DFT results

Ag3SO4F (P-43m), ε_[110] = -1%, uniaxial / TM / volume: 13.6 Å³ per atom
rock-salt SnTe (Fm-3m), +3% uniaxial strain along [110] / HISS+SOC / energy relative to the unstrained cell: 1.133 meV/atom / uniaxial stress, positive in tension: 1.307 GPa
ordered Sn0.4Si0.2Ge0.4 (R3m), at a pressure of 4 GPa / DFT-HSE06 / volume: 25.4 Å³ per atom
TiTaSi2 (Immm) / rev-vdW-DF2 / density of states within about 0.2 eV of the Fermi level: 0.461 states/eV per atom / mean Fermi velocity: 5.613 10⁵ m/s
NbWS4 (Amm2) / HSE06+D3(BJ) (remark: doubtful; without LO-TO splitting) / top optical phonon: 456 cm⁻¹
BeCdPb2P4 (I-4) / DFT-PBEsol / calculated band gap: 0.00 eV
In2AlP2As (Cm), at a pressure of 2 GPa / DFT-HSE06 / longest distance from In to its first shell of neighbours: 2.639 Å / change in volume: -2.620 %
Na2ZrBr6 (Fm-3m) / PET-OMat-S (machine-learned potential) / energy of formation: -1.54 eV per atom